Q: What does AM05 give for NiAg2 [I4/mmm]?
A: The lowest ω_opt(Γ) (< 0 if imaginary) is 112.5 cm-1.

Task: estimate the DFT (PBEsol) result for Ag4AlZn2 [Cmmm].
Answer: V/N 16.5 Å^3/atom